We ran r2SCAN+U on MgMn₈Si₁₀O₃₀ (P1) and found that its conduction-band effective mass at 12° from the a axis is 9.1 m0 and its m_e* at 17° from b is 12 m0.